Computed values

O-covered Ir(111) (0.25 ML, fcc sites, 2×2), surface Ir atom (bonded to 9 Ir, and to O of the adsorbate; 1.2 Å below the adsorbate-free surface's top heavy atom) beside intact adsorbed H2O, coverage 0.98 per nm² by PBEsol ΔSCF on r2SCAN+rVV10 geometries -> BE(Ir 4f7/2) relative to the Fermi edge with single-line experimental calibration 60.47 eV, Ir 4f7/2 binding energy shift relative to the substrate peak -0.34 eV